According to PBE0-D3(BJ), the gas-phase reaction Ru(Me-amd)2(CO)2 → Ru(Me-amd)(CO)2 + Me-amd (Me-amd: N,N'-dimethylacetamidinate) (remark: not checked against measurements) has a reaction enthalpy at 298 K of 287.0 kJ/mol and a reaction entropy at 298 K and 1 bar of 220 J/(mol K). According to B3LYP-D4/C-PCM, the third transition state in the aqueous cleavage of the Si-N bond of Si(NHSiH3)(NH2)2-NHSiH3 (a cluster model of silicon nitride) by acid hydrolysis with H3O⁺ (3 further explicit waters, etchant at 1 mol/L, associative path; at this point: 3 H transfers) has a Si-N distance (bond to the leaving group) of 1.744 Å and a magnitude of the imaginary frequency of 563 cm-1. According to DFT (LDA), Sn-doped m-HfO₂ (P21/c), 6.25 cat% Sn (clamped to the polar phase's (001) plane at +2% biaxial strain, in its own lowest orientation, one quasi-random Hf30Sn2O64 cell) (remark: not checked against measurements) has a shortest edge of the pseudocubic cell of 5.071 Å, a middle edge of the pseudocubic cell of 5.077 Å and a longest edge of the pseudocubic cell of 5.290 Å. At the B3LYP-D4/C-PCM level, TS1 (aqueous Si–N cleavage by HF₂⁻, Si(NH₂)₃-N(CH₃)₂ cluster model of SiCN) (3 further explicit waters, etchant at 1 mol/L, associative path; at this point: Si-F forms) shows a Si-N distance (bond to the leaving group) of 1.898 Å, a magnitude of the imaginary frequency of 158 cm-1, a Si-F distance (forming bond) of 2.295 Å and an angle between the forming bond and the bond to the leaving group of 74 degrees. According to ωB97X-D3(BJ), gaseous P(SiH3)3 (name: tris(silyl)phosphine) has a zero-point energy of 2.151 eV. At the rev-vdW-DF2//r2SCAN+rVV10 level, the reaction [C2H6N]* + HfCpCl3 → Cl* + [C2H6N]Hf(C5H5)Cl2 (HfCpCl3 = trichloro(cyclopentadienyl)hafnium) at a full inhibitor layer of bis(dimethylamino)dimethylsilane (bound by SiMe2(NMe2)2 → SiC4H12N* + C2H6N*; 1.3 per nm²) on bare W(110) slab (1.48 nm² cell) (remark: not checked against measurements) shows a reaction energy (from the separated reactants to the adsorbed products) of -0.63 eV. According to RPBE//rev-vdW-DF2, the surface reaction BHOC(CH₃)(CHC(CH₃)(O))_ads → acac_ads + BH_ads on Ru(10-15) (acac: acetylacetonate) has an activation barrier from the adsorbed reactant of 0.49 eV. At the DFT (LDA) level, polar orthorhombic (Pca21) ZrO2 with Sr on 6.25% of the cation sites and compensating vacancies on 3.12% of the O sites, with the dopants filling adjacent cation planes in turn, normal to the polar phase's b axis (stress-free, Zr30Sr2O62 cell, single domain, axis 1 the long one and 3 along the polarization as counted from fluorite) (remark: not checked against measurements) shows a piezoelectric constant d33 of -2.2 pm/V, a piezoelectric constant d31 of -0.5 pm/V, a piezoelectric constant d32 of -2.9 pm/V, a piezoelectric constant d15 of -2.7 pm/V, a piezoelectric constant d24 of 8.3 pm/V and a piezoelectric constant d33,f of a clamped film (along c) of -3.39 pm/V. At the scalar-relativistic MP2 level, a free pair of neutral vanadium and yttrium atoms (lowest electronic state found, relative to the separate atoms) (remark: not checked against measurements) shows an interaction energy (0.8 Å apart) of 306.6 eV, an interaction energy (0.9 Å apart) of 183.9 eV, an interaction energy (1 Å apart) of 114.5 eV, an interaction energy (1.1 Å apart) of 70.59 eV, an interaction energy (1.2 Å apart) of 42.76 eV and an interaction energy (2 Å apart) of 0.332 eV. At the r2SCAN+rVV10 level, the reaction Si-CH3 + NH3 → Si-NH2 + CH4 of one molecule with one Si-CH3 bond in hydrogenated amorphous silicon carbide (SiC:H) with 42% H (modelled as Si40C44H60) (at one 1.86 Å bond picked for a low product, with the attacked Si bonded to 4 C, and the leaving C to 3 H and 1 Si at angles of 107°, 113° and 114° to the bond, with the molecule beside it, before it reacts) (remark: the glass is a bond-switching model) shows a distance from the attacked Si to the leaving C of 1.84 Å, a distance from the attacked Si to the molecule's N of 4.26 Å, a distance from the molecule's N to the transferred H of 1.02 Å and a distance from the leaving C to the transferred H of 2.60 Å. According to HSE06 (partly with r2SCAN force constants) + T-matrix and Boltzmann transport, a lanthanum atom occupying a carbon lattice site in 4H-SiC in P6₃mc (4H polytype, hexagonal (h) C site, charge -1, La relaxed off the site, no free-carrier scattering, 1e20 defects/cm³) (remark: the same calculation in r2SCAN missed its lab check on dopants that give free carriers; the defect's scattering is probably a little low; from a small supercell, whose images affect the defect strongly) has a lattice thermal conductivity at 300 K (perpendicular to c) of 120 W/(m K) and a lattice thermal conductivity at 300 K (along c) of 110 W/(m K). At the r2SCAN+rVV10 level, ZnEt2 adsorbed on amorphous Si3N4 with 4.3 NH2 and 4.3 NH per nm² (coverage 0.43 per nm², intact) (remark: one small patch, and a learned potential made the glass; the surface is metastable, as it has a lower form) shows a shortest bond from adsorbate Zn to surface N of 2.29 Å and a largest change in Zn-C bond length on adsorption of 0.069 Å. At the PBEsol on r2SCAN+rVV10 geometries level, Mg_Ga at the 180° (10-10) domain wall in wurtzite GaN (the zigzag inversion boundary IDB*, charge -1, one defect per 99 Å² of wall, wall moving held flat) (remark: not checked against measurements; uncorrected for its images' field, which can attract the wall) shows a barrier for the wall to step through the defect (easier direction) of 3.247 eV, a barrier for the wall to step through the defect (harder direction) of 3.431 eV, a highest overall climb for the wall to pass the defect (easier direction) of 3.416 eV and a highest overall climb for the wall to pass the defect (harder direction) of 3.431 eV. According to ωB97M-V/SMD//B3LYP-D4, the aqueous cleavage of the Si-O bond of Si-OH at a corner of the cube Si8O12, whose other corners bear H (a cluster model of SiO2) by HF (3 further explicit waters, etchant at 1 mol/L, associative path) (remark: this method missed its lab check) has a Gibbs energy of the reactant complex relative to the separated reactants (25 °C) of 22.8 kJ/mol, a Gibbs energy of the intermediate relative to the separated reactants (adduct, 25 °C) of 2.7 kJ/mol, a Gibbs energy of the second transition state relative to the separated reactants (Si-O breaks, 25 °C) of 45.0 kJ/mol and a Gibbs energy of the product complex relative to the separated reactants (25 °C) of 17.2 kJ/mol. At the rev-vdW-DF2 level, atomic fluorine occupying a subsurface interstice of nickel/silicon-terminated NiSi(111) (axes b < a < c, the most weakly bound atom of an adsorbed layer of 5.2 F atoms/nm² (4 per cell), with the others left on the surface, most stable site 2.15 to 4.3 Å deep) shows a largest displacement of a host atom (in the cell, from all its F atoms together) of 1.13 Å and a strain energy of the host lattice (in the cell, from all its F atoms together) of 2.23 eV. According to HSE06 on r2SCAN geometries, a Zn atom (bonded to 4 O at 1.93 to 2.13 Å) in amorphous In-Ga-Zn oxide (In:Ga:Zn = 1:1:4) (defect-free, quenched sample 1) (remark: such values missed their lab check; a learned potential made the glass) has a quadrupole coupling C_Q of ⁶⁷Zn of -21.7 MHz. According to PBE0-D3(BJ)//ωB97X-D3(BJ), the removal of OH from gaseous WCl₅(OH) to leave WCl₅ (remark: not checked against measurements) has a bond dissociation energy at 0 K of 2.83 eV. According to LAK on r2SCAN geometries, an In atom (bonded to 5 O at 2.03 to 2.19 Å) in amorphous In-Ga-Zn-O (In:Ga:Zn = 2:2:1) (defect-free, quenched sample 5) (remark: such values missed their lab check, which had only other elements; a learned potential made the glass) has a quadrupole coupling C_Q of ¹¹⁵In of -223 MHz. At the transition-state theory on r2SCAN+rVV10 level, tetrakis(dimethylamido)hafnium adsorbed on a full inhibitor layer of ethanol (bound by EtOH → C2H5O* + ½ H2; 4.7 per nm²), less one molecule per cell, on bare Cu(111) (1.48 nm² cell, gas at 10 Pa) (remark: not checked against measurements; the inhibitors move aside, over an unknown barrier; with estimated vibrations) shows a log10 of the equilibrium fractional coverage by the intact molecule, ignoring reactions (250 °C) of -9.8. At the DFT-r2SCAN level, P on O's site in α-quartz SiO2 in P3221 (in its lowest form at each charge) (remark: the spin is unsure; the supercell may bias an open shell's anisotropy; not checked against measurements) shows a slope of the formation energy with tensile biaxial strain in the (001) plane (charge +1, Fermi level at the valence band top) of -75 meV/%, a slope of the formation energy with tensile strain under uniaxial stress along [100] (charge +1, Fermi level at the valence band top, minimum over orientations) of -80 meV/% and a slope of the formation energy with tensile strain under uniaxial stress along [100] (charge +1, Fermi level at the valence band top, maximum over orientations) of -2 meV/%. According to transition-state theory on optB88-vdW//r2SCAN+rVV10, the reaction OH* + OctSH → C8H17S* + H2O (OctSH = 1-octanethiol) on amorphous Al2O3 with 7.2 OH per nm² (2.22 nm² cell, gas at 10 Pa) (remark: r2SCAN+rVV10 missed its lab check on sticking probabilities; a lower path may exist; one patch of a glass that a learned potential made; the slab has a lower form) has a log10 of the net rate per site in s⁻¹, ignoring competing reactions (150 °C) of -1.0, a log10 of the net rate per site in s⁻¹, ignoring competing reactions (250 °C) of -0.4, a log10 of the net rate per site in s⁻¹, ignoring competing reactions (350 °C) of -0.9 and a log10 of the net rate per site in s⁻¹, ignoring competing reactions (450 °C) of -1.2. At the B3LYP-D4/C-PCM level, aqueous Si(GeH3)2F-H (before any attack on the bond shown by the dash) shows a Si-H distance (bond to the leaving group) of 1.486 Å. At the DFT-r2SCAN level, Ge (Fd-3m) with Ga on 1.56% of the Ge sites (6.8×10²⁰ cm⁻³) (periodic array of neutral dopants, at the undoped r2SCAN lattice, no spin-orbit coupling, conduction band edge taken at L) (remark: not checked against measurements) shows a Fermi level below the valence band edge (undoped host with as many holes in jellium) of 0.327 eV. At the PBEsol on r2SCAN geometries level, slip by 1/6[11-2] on (111) in Pd in Fm-3m (under 2% tensile biaxial strain in the plane) (remark: not checked against measurements) shows a unstable stacking fault energy (relaxed only along the normal) of 289 mJ/m² and a fault energy after the whole slip (relaxed only along the normal) of 183 mJ/m².